[DFT (PBEsol)] CaMg2PBi (space group P3m1), +2.4% biaxial strain in the (11-20) plane: lattice constant a = 4.533 Å, unit-cell edge length c = 7.429 Å, mass density = 4.214 g/cm^3, mean nearest-neighbour (NN) spacing = 2.768 Å, min. Mg–1NN distance = 2.633 Å, first-shell Mg bond distance (max.) = 2.836 Å
[PET-OMat-S (machine-learned potential)] Sc2In2AlBN6 (space group Cm) (remark: without LO-TO splitting): highest-frequency Γ mode without LO–TO splitting = 827 cm-1